Simulation summary

Formula; Symmetry; Case; Theory; Volume [Å³/atom]
Li2PbGeS4; I-4, no. 82; -2% biaxial strain in the (001) plane; DFT (PBEsol); 23.4
Mg3SSeTe; P3m1, no. 156; -; PET-MAD-S 1.6+D3(BJ) (machine-learned potential); 26.8
Zn2SnSiO6; R3, no. 146; +1.2% biaxial strain in the (0001) plane; DFT (PBE); 10.8
MoSeTe; P3m1; -; PBE+D3(BJ); 21.9